DFT results

At the r2SCAN meta-GGA level, ScNiGa2 in Cmcm shows a degree of elongation of the equilibrium particle shape of 1.04, a Wulff shape flatness of 1.1, a fractional area of the dominant set of symmetry-equivalent faces on the Wulff polyhedron of 35 %, a Wulff-averaged surface energy of 1.607 J/m², a formation energy ΔEf for a 5 nm crystallite of -0.493 eV per atom and an ECS sphericity of 0.96.
At the r2SCAN meta-GGA level, NiGa5 in I4/mcm shows a degree of elongation of the equilibrium particle shape of 1.1, a Wulff shape flatness of 1, a Wulff-averaged surface energy of 0.83 J/m², a formation energy ΔEf for a 5 nm crystallite of -0.051 eV per atom and an ECS sphericity of 0.96.
At the r²SCAN+rVV10 level, In2BiSe in I41/amd, no. 141 shows a degree of elongation of the equilibrium particle shape of 1, a Wulff shape flatness of 1.1, a fractional area of the dominant set of symmetry-equivalent faces on the Wulff polyhedron of 26 %, a Wulff-averaged surface energy of 0.486 J/m², a formation energy ΔEf for a 5 nm crystallite of -0.197 eV per atom and an ECS sphericity of 0.94.
According to r²SCAN+rVV10, LiBa3Pb3 in C2/m, no. 12 has a degree of elongation of the equilibrium particle shape of 1.15, a Wulff shape flatness of 1.106, a fractional area of the dominant set of symmetry-equivalent faces on the Wulff polyhedron of 28 %, a Wulff-averaged surface energy of 0.57 J/m², a formation energy ΔEf for a 5 nm crystallite of -0.530 eV per atom and an ECS sphericity of 0.92.